First-principles data

HSE gives a (001)-oriented V2MoAu surface [P4/nmm] (film thickness 12.3 Å) an average DOS within approximately ±0.2 eV of the Fermi level of 0.529 states/eV per atom.
r²SCAN gives a (11-20)-oriented ordered In0.75Ga0.25Te surface [R-3m] (film thickness 4.3 Å) a calculated minimum direct band gap of 0.789 eV.
r²SCAN gives Sc substituting for Ti in TiIr2Ga [P4/mmm] (1 in 8) a substitutional energy of -0.60 eV.
GGA-PBEsol predicts that a (010)-oriented V3Mo3Al surface [P-1] (film thickness 11.3 Å) has a surface formation energy of 2.82 J m⁻².